First-principles data

| compound | symmetry | system | method | remark | result |
|---|---|---|---|---|---|
| rhombohedral ZnInGaO4 (zinc indium gallium oxide) | R3m | Ti_Zn, under the most favorable growth conditions for the defect | r2SCAN with HSE06 band edges | further charges may be stable | charge-state +2 formation energy (EF at the VB maximum) -5.39 eV; charge-state +1 formation energy (EF at the VB maximum) -2.49 eV; charge-state 0 formation energy (EF at the VB maximum) 0.49 eV |
| B-Nb2O5 | - | C_O, on the 8f position with (x, y, z) = (0.11, 0.45, 0.97) | DD-RSH-CAM | further charges may be stable | (+4/+1) transition level above the valence band 3.84 eV; (+4/+1) transition level below the conduction band 1.07 eV; (+1/−2) transition level above the valence band 3.95 eV; (+1/−2) transition level below the conduction band 0.95 eV |
| orthorhombic Ca2AuN (calcium gold nitride) | Cmcm | (001) surface, top layer Ca2AuN, then Ca2AuN | r2SCAN | - | directionally averaged tensile surface stress 1.0 N/m |
| scheelite-type CaSeO4 | - | Cl_O | r2SCAN with HSE06 band edges | - | zero-phonon line (ZPL) for hole capture at q = 0 3.03 eV; structural relaxation energy after a defect of charge 0 captures a hole 1.64 eV; mean phonon energy of the q → q + 1 hole-capture transition with q = 0 43 meV; lower limit on the Huang–Rhys factor for hole capture by a center of charge 0 37.8; ΔEb (classical, nonradiative hole capture, q = 0) 0.29 eV; luminescence peak if a centre of charge 0 captures a hole radiatively 1.39 eV |